Computed values

r2SCAN predicts that Cd1 O9 Sb2 Sr3 [P-3m1] has an electron effective mass of 0.23 m0.
MS-B86bl gives tetragonal pentaerythritol (C5H12O4) (under 4 GPa) an electron effective mass of 0.79 m0.
rVV10 predicts that C6H23N3NiO7Se [P-1] (remark: doubtful) has an electron effective mass of 8.83 m0.
PBEsol+D3(BJ) gives As1 Li1 S1 Se1 [Cm] ((100) in-plane biaxial strain of +1%) (remark: doubtful) an electron effective mass of 0.12 m0.
r2SCAN predicts that Ca1 O5 Si2 [Cmcm] has an electron effective mass of 0.54 m0.
r²SCAN+D3(BJ) gives C8H18N2Te4 [C2/m] an electron effective mass of 1.29 m0.
LDA predicts that PbSb2O6 [P-31m] has an electron effective mass of 0.41 m0.
LAK predicts that ordered LiSn0.5Ge0.5S2 [Cm] ((100) in-plane biaxial strain of -1.5%) (remark: doubtful) has an electron effective mass of 0.57 m0.
HSE06 predicts that Ba1 Ca1 H1 P1 [P63mc] has an electron effective mass of 1.03 m0.
PBEsol gives α′-gallium(III) sulfide [Cc] ([001]–[010] shear strain: +2.25%) an electron effective mass of 0.22 m0.
PBEsol gives Ag1 Cu1 O4 Sc2 [C2/m] (under 3 GPa) (remark: doubtful) an electron effective mass of 0.67 m0.
r2SCAN gives B2 Ba1 Be2 F2 O6 Zn1 [P-3] (under 4 GPa) an electron effective mass of 0.62 m0.